First-principles data

| Compound | Symmetry | Case | Theory | Remark | Result |
|---|---|---|---|---|---|
| GaCuSe₂ | P3m1 | holes in the valence band | r2SCAN + spin-orbit coupling | The undoped crystal's own electrons and holes change the coefficient by 10 μV/K or more up to 10²⁰ per cm³ at 300 K, up to 10²¹ at 600 K and up to 10²¹ at 900 K, and the second set's often at heavier doping and lower temperature too. Those values, of which some even have their sign reversed, hang on the overlap, and on giving electrons and holes the same relaxation time. r2SCAN can close a real gap. HSE06 gives these bands no gap | thermopower S with 1e+18 carriers/cm³ at 300 K -29 μV K⁻¹; thermopower S with 1e+19 carriers/cm³ at 300 K -28 μV K⁻¹; thermopower S with 1e+20 carriers/cm³ at 300 K -14 μV K⁻¹; thermopower S with 1e+21 carriers/cm³ at 300 K 42 μV K⁻¹ |
| PbAgTb | P6₃mc | free carriers (electrons) | r2SCAN + spin-orbit coupling | The undoped crystal's own electrons and holes change the coefficient by 10 μV/K or more up to 10²¹ per cm³ at 300 K, up to 10²¹ at 600 K and up to 10²¹ at 900 K, and the second set's often at heavier doping and lower temperature too. Those values hang on the overlap, and on giving electrons and holes the same relaxation time. r2SCAN can close a real gap. In the DFT code and without spin-orbit coupling, HSE06 gives these bands no gap | peak relaxation-time-normalized power factor at 300 K 2.1 ×10¹⁰ W/(m K² s); peak relaxation-time-normalized power factor at 600 K 8.2 ×10¹⁰ W/(m K² s); peak relaxation-time-normalized power factor at 900 K 15 ×10¹⁰ W/(m K² s) |